According to r2SCAN, the near-interface V_Si-4H complex at SiO₂ on Si₀.₇₅Ge₀.₂₅(110) coherently strained to Si (located in Si₀.₇₅Ge₀.₂₅, interface 1 at a distance of 2.9 Å) (remark: one site in one model; not checked against measurements) has a binding energy (positive if bound) relative to 4 separate atoms of interstitial H 9.5 Å into the Si0.75Ge0.25 (Fermi level at the CBM of Si0.75Ge0.25) of 6.52 eV.

According to optB88-vdW on rev-vdW-DF2 geometries, an ordered monolayer of the alcohol C12H26O (R-OH → RO* + ½ H2, R = dodecyl) on unfunctionalized NiAl(110) (coverage 3.46 molecules nm⁻², 2 per surface cell) (remark: not checked against measurements; noisy by about 0.05 eV) has a work function of the uncoated surface of 4.88 eV.

According to HSE06 on r2SCAN geometries, an O atom (bonded to 2 In, 1 Ga and 1 Zn; 3.80 Å from the defect) at interstitial H (charge +1; as a hydroxyl; nearest metals In at 2.5 Å, In at 2.7 Å, In at 2.8 Å, Zn at 2.9 Å and Zn at 3.1 Å) in amorphous 2:1:3 indium-gallium-zinc oxide (remark: such values missed their lab check; a learned potential made the glass) has a quadrupole coupling C_Q of ¹⁷O of -1.62 MHz.

At the rev-vdW-DF2 level, the elementary step *Mo(N(CH₃)₂)4 → *Mo(N(CH₃)₂)3 + *N(CH₃)₂ over the Si-terminated Mo₅Si₃ (110) facet (remark: this method missed its lab check; the barrier may be far too high, as the top wasn't joined to the reactant; no saddle, as the path falls straight to the products) shows an energy of the proposed path's top above the adsorbed reactant of 0.27 eV and an energy of the proposed path's top relative to the gas-phase reactant of -2.21 eV.

According to r2SCAN with a full core hole, an O atom (of a hydroxyl; neighbours Ga at 1.92 Å (which has 4 O), Ga at 1.98 Å (4 O); H at 0.977 Å; 0.98 Å from the defect) at interstitial H (charge +1; as a hydroxyl; nearest metals Ga at 2.4 Å, Ga at 2.5 Å, Ga at 2.5 Å, Ga at 2.6 Å and In at 3.2 Å) in amorphous In-Ga oxide (In:Ga = 1:1) (remark: such values missed their lab check; a learned potential made the glass) has a shift of the onset of the O K-edge absorption (relative to the same atom without the defect) of 1.61 eV and a shift of the centroid of the O K-edge absorption (relative to the same atom without the defect) of 0.91 eV.

At the harmonic transition-state theory on RPBE//rev-vdW-DF2 level, the reaction MoCp2Cl2* → MoCp2Cl* + Cl* on Mo(110) precovered with 11.4 Si per nm² (in-plane cell area 1.75 nm²) (remark: the surface itself rearranges; may be too fast, as any rise to the separated fragments isn't counted; the reactant is unbound in this method, so this means little) shows a log10 of the forward rate constant in s⁻¹ (200 °C) of 13.0, a log10 of the forward rate constant in s⁻¹ (300 °C) of 13.0 and a log10 of the forward rate constant in s⁻¹ (400 °C) of 13.0.

According to binary-encounter-Bethe (BEB) theory on Hartree-Fock orbitals with an ωB97M-V threshold, gaseous In(OSiH3) (name: (siloxo)indium) (remark: this method missed its lab check) has a peak total electron-impact ionization cross section of 9.44 Å².

According to optB88-vdW//rev-vdW-DF2, the splitting of H₂* into 2 H* on CoAl(110) terminated by both Al and Co, with Cl precoverage of 7.7 per nm² (in-plane cell area 0.91 nm²) (remark: not checked against measurements; it may split as it lands) has a reaction energy (each species adsorbed separately) of -0.81 eV.